Task: estimate the SCAN result for a 2D sheet of PtSe2Te2Zr (remark: doubtful).
Answer: CBM depth below vacuum 4.53 eV

Task: estimate the PBE result for a sheet of WSeS (remark: doubtful).
Answer: CBM depth below vacuum 3.56 eV